Computed values

rhombohedral Cu2CaSi in R3m by r2SCAN -> ε1 at 633 nm -4.5, ε2 at 633 nm 9.8
tetragonal AlZnAg2 in P4/mmm by r2SCAN -> bulk modulus B 112 GPa
tetragonal VTiSb in I4/mmm by r2SCAN -> plasma energy 2.74 eV, vF,rms 2.93 ×10⁵ m/s, ρ0λ product 20.0 ×10⁻¹⁶ Ω m², ωp,min 2.23 eV, maximum plasma frequency 2.96 eV, ρ0λ along the best axis 17.3 ×10⁻¹⁶ Ω m²
triclinic C16H32CuN14O6 in P-1 by r2SCAN+rVV10 -> formation energy relative to the convex hull 162 meV atom⁻¹, cohesive energy of the solid 4.44 eV atom⁻¹, ρ_calc 1.60 g/cm³